Calculated properties

Q: What does DFT-r2SCAN give for Hf on Si's site next to P on Si's site in β-Si3N4 in P63/m (charge +1) (remark: such values missed their lab check)?
A: The initial-state E$_B$(defective) − E$_B$(pristine) for Si 2p, averaged over 2 atoms 3.2 Å from the defect center is 0.79 eV, the initial-state N 1s core-level shift ΔE$_B$ with respect to the perfect crystal for the atom at 3.3 Å from the defect centre is 1.16 eV, the initial-state Si 2p core-level shift ΔE$_B$ with respect to the perfect crystal for the atom at 3.4 Å from the defect centre is 0.23 eV and the initial-state E$_B$(defective) − E$_B$(pristine) for Si 2p, averaged over 2 atoms 4.2 Å from the defect center is 0.60 eV.

Q: What does DFT-r2SCAN give for a P–P defect pair (PSi–PSi) in orthorhombic disilicon dinitride oxide in Cmc2$_1$, No. 36 (defect charge of -2) (remark: such values missed their lab check)?
A: The initial-state Si 2p core-level shift ΔE$_B$ with respect to the perfect crystal for the atom at 2.9 Å from the defect centre is -2.05 eV, the initial-state Si 2p core-level shift ΔE$_B$ with respect to the perfect crystal for the atom at 3.2 Å from the defect centre is -2.30 eV, the initial-state N 1s core-level shift ΔE$_B$ with respect to the perfect crystal for the atom at 3.2 Å from the defect centre is -0.55 eV, the initial-state Si 2p core-level shift ΔE$_B$ with respect to the perfect crystal for the atom at 3.3 Å from the defect centre is -1.31 eV, the initial-state Si 2p core-level shift ΔE$_B$ with respect to the perfect crystal for the atom at 3.4 Å from the defect centre is -1.60 eV and the initial-state O 1s core-level shift ΔE$_B$ with respect to the perfect crystal for the atom at 3.5 Å from the defect centre is -0.34 eV.

Task: estimate the DFT-r2SCAN result for a Sn–Pt defect pair (SnSi–PtSi) in diamond cubic silicon (defect charge of 0) (remark: such values missed their lab check; the ground state's spin is unsure; one k-point can split like atoms by about 0.3 eV; the frozen core may make Si's shifts 10 to 20% too large).
Answer: initial-state Si 2p ΔBE referenced to the defect-free host (1 atom, distance to defect center 2.8 Å, algebraic minimum over 2 nonequivalent sites at that distance) 0.10 eV, initial-state chemical shift of the silicon 2p binding energy, referenced to the perfect lattice, for the atom with the higher value of 2 distinct kinds lying 2.8 Å from the centre of the defect 0.19 eV, initial-state Si 2p core-level shift ΔE$_B$ with respect to the perfect crystal for the atom at 2.9 Å from the defect centre -0.57 eV, initial-state E$_B$(defective) − E$_B$(pristine) for Si 2p, averaged over 2 atoms 3.2 Å from the defect center 0.01 eV, initial-state Si 2p core-level shift ΔE$_B$ with respect to the perfect crystal for the atom at 3.3 Å from the defect centre -0.09 eV and initial-state E$_B$(defective) − E$_B$(pristine) for Si 2p, averaged over 2 atoms 3.9 Å from the defect center 0.10 eV

Task: estimate the DFT-r2SCAN result for Al on Si's site next to B on C's site in 4H-SiC in P63mc (4H polytype, charge 0, on the C site with 4 Si at 1.89 Å and the Si site with 4 C at 1.89 to 1.90 Å) (remark: such values missed their lab check; the frozen core may make Si's shifts 10 to 20% too large).
Answer: average initial-state Si 2p core-level shift (CLS, binding-energy scale) from pristine bulk for 2 atoms in the shell 2.4 Å from the defect center, lower in value of the shell's 2 environments -0.42 eV, initial-state chemical shift of the silicon 2p binding energy, referenced to the perfect lattice, for the atom with the higher value of 2 distinct kinds lying 2.4 Å from the centre of the defect -0.36 eV, initial-state Si 2p core-level shift ΔE$_B$ with respect to the perfect crystal for the atom at 3.3 Å from the defect centre -0.11 eV, initial-state E$_B$(defective) − E$_B$(pristine) for Si 2p, averaged over 2 atoms 3.7 Å from the defect center -0.05 eV, initial-state Si 2p ΔBE referenced to the defect-free host (1 atom, distance to defect center 3.9 Å, algebraic minimum over 2 nonequivalent sites at that distance) 0.01 eV and initial-state chemical shift of the silicon 2p binding energy, referenced to the perfect lattice, for the atom with the higher value of 2 distinct kinds lying 3.9 Å from the centre of the defect 0.08 eV

Q: What does DFT-r2SCAN give for a Ti–B defect pair (TiHf–BSi) in hafnon (hafnium silicate) (defect charge of -1) (remark: such values missed their lab check)?
A: The initial-state Si 2p core-level shift ΔE$_B$ with respect to the perfect crystal for the atom at 4.7 Å from the defect centre is -0.61 eV.